## SiS2 (space group P2_1/c), Pt_Si, site fraction 1/12
vdW-DF-C09 results
remark: doubtful: it includes the strain energy of another functional's geometry
energy of substitution: 3.32 eV

## VRh8, (100) film, about 8 Å thick ({110} on the underlying cubic axes)
GGA-PBEsol results
computed band gap: 0.00 eV

## TiAg2Al9 (space group P4/mmm), Ga substituting for Al (site 4 of 4), 5.56% Ga
r²SCAN results
lattice parameter along the a axis: 3.964 Å
c: 12.39 Å
doped-site bond distance d_avg, averaged over the 12 nearest neighbours: 2.868 Å
lattice volume change on a per-atom basis: 0.162 %

## (001)-oriented CaNi4Sb2 surface (space group P4_2/mnm), film thickness 9.8 Å
r²SCAN results
work function: 4.11 eV

## Zr2Nb2BiSb (space group Cmcm)
r²SCAN results
D_calc: 8.867 g/cm3
mean distance to the closest neighbouring atom: 2.953 Å
lattice parameter along the a axis: 5.910 Å
b-axis lattice constant: 15.01 Å
c: 5.904 Å
average distance from Sb to its 9 nearest neighbors: 2.959 Å

## Na5InS4 (space group P2_1/m), v_Na^{0} (site 3 of 4), 40-atom supercell, elemental reference states
MS0 results
remark: doubtful: it includes the strain energy of another functional's geometry
defect formation enthalpy ΔHf: 3.21 eV

## Sr2AgAuO4 (space group C2/m), neutral O interstitial, 24-atom cell
B3LYP results
computed E_gap (HOMO-LUMO): 1.150 eV

## Zr3O (space group R-3c), Cl_O, site fraction 1/8
GGA-PBEsol results
energy of substitution: 4.52 eV

## (111)-oriented Co surface (space group Fm-3m), film thickness 10.0 Å
GGA-PBEsol results
remark: doubtful
MAE per atom (> 0 for easy axis): 0.030 meV atom⁻¹
magnetocrystalline anisotropy energy per unit film area (positive for an easy axis): 0.464 mJ/m²

## SrRh6Ge3Si (space group P-6m2), Si_Rh^{0} (5-fold site), 33-atom supercell, elemental reference states
r²SCAN results
defect formation enthalpy ΔHf: 1.72 eV

## MgIn2SnO6 (space group R3)
r²SCAN results
lattice parameter along the a axis: 5.388 Å
c: 14.31 Å
D_calc: 6.492 g/cm3
mean distance to the closest neighbouring atom: 2.067 Å
average distance from In to its 6 nearest neighbors: 2.200 Å

## MgCd2Zn5O8 (space group Pm), v_O^{0} (site 3 of 8), 32-atom supercell, elemental reference states
GGA-PBEsol results
defect formation enthalpy ΔHf: 1.90 eV

## Sc2Se (space group P6_3/mmc)
HSE results
remark: doubtful: it includes the strain energy of another functional's geometry
heat of formation: -1.11 eV per atom

## FeSi (space group Pm-3m), Ti_Si, site fraction 1/16
GGA-PBEsol results
remark: doubtful: the average over energy may be far from the value at the Fermi level itself, and can even change the other way
density of states within about 0.4 eV of the Fermi energy: 0.508 states/eV per atom

## (100)-oriented RaSr2F6 surface (space group I4/mmm), film thickness 6.3 Å
HSE results
electron affinity: 0.78 eV

## Pd9Te16N2 (space group P1), middle dopant–dopant configuration
MACE-MPA-0 (machine-learned potential) results
energy change ΔE on forming the pair from isolated defects: -0.441 eV

## (001)-oriented Al2GeO5 surface (space group Cmcm), film thickness 9.4 Å
HSE results
mean distance to the closest neighbouring atom: 1.776 Å
slab thickness between the outermost nuclei: 7.617 Å
min. internuclear distance: 1.694 Å

## (11-20)-oriented AgCu3Al2 surface (space group P3m1), film thickness 4.1 Å
r²SCAN results
surface energy γ: 1.37 J m-2

## BaPbTi2O6 (space group Pmm2)
GW (G0W0@r2SCAN) results
computed band gap: 4.01 eV

## (110)-oriented CrCu8 surface (space group I4/mmm), film thickness 10.8 Å
r²SCAN results
total magnetic moment per atom: 0.46 μ_B/atom

## Ga5AlN3As3 (space group P31m)
WC results
density of states within about 0.4 eV of the Fermi energy: 0.136 states/eV per atom

## (11-20)-oriented Na6AsBi surface (space group P-6m2), film thickness 10.5 Å
HISS results
computed minimum direct band gap: 0.754 eV

## ordered HfS0.5Se1.5 (space group Pmn2_1), sheet, 3-layer
HSE06+D3 results
cleaving energy: 0.24 J m-2

## Mo3Sb (space group Pm-3n)
PBEsol+DMFT results
largest paramagnetic-state d-shell local moment at long times: 0.047 μ_B
largest instantaneous d-electron local moment: 1.764 μ_B
quasi-particle mass in units of the bare band mass: 1.120

## Cu3AgZn2Sn2S8 (space group P1)
HSE results
remark: doubtful: it includes the strain energy of another functional's geometry
energy of mixing ΔE_mix (reference states: Cu2ZnSnS4 and Ag2ZnSnS4, both in space group Pmc21): 5.534 meV atom⁻¹

## V2FeIr9 (space group P4/mmm), Va_Ir^{0} (site 2 of 4), 48-atom host supercell
GGA-PBEsol results
remark: not the ground state
avg. 1NN radial relaxation around the defect (+ outward, − inward): -0.025 Å
greatest distance moved by any host atom: 0.034 Å

## ScZn2 (space group P63/mmc), (10-10) surface, 9.0 Å film
optPBE-vdW results
work function: 3.61 eV

## Ta2MoCo9 (space group P-3m1)
PBEsol+SOC results
computed band gap: 0.00 eV

## ZrCo2Al (space group Fm-3m), Pb_Al, site fraction 1/8
r²SCAN results
density of states within about 0.4 eV of the Fermi energy: 0.427 states/eV per atom
electron spin polarization in an energy window around EF: 51.88 %
net spin magnetic moment per cell: 9.001 μ_B
maximum spin magnetic moment on a single atom: 0.944 μ_B

## (101)-oriented Nb4GaGe surface (space group P4/mcc), film thickness 6.0 Å
GGA-PBEsol results
surface energy γ: 2.36 J m-2

## (11-20)-oriented Cs2TcF6 surface (space group P-3m1), film thickness 6.2 Å
r²SCAN results
work function: 3.77 eV

## LaGaAl2O6 (space group P-1)
GGA-PBEsol results
isotropic shear modulus μ (Hill approximation): 64.75 GPa
VRH-averaged elastic modulus E: 167.6 GPa
highest Γ-point phonon frequency of the simulation cell: 810.0 cm-1
Poisson's ratio νH in the Hill approximation: 0.294
longitudinal sound speed in the polycrystalline material: 6.747 km/s
transverse elastic wave velocity in the polycrystal: 3.643 km/s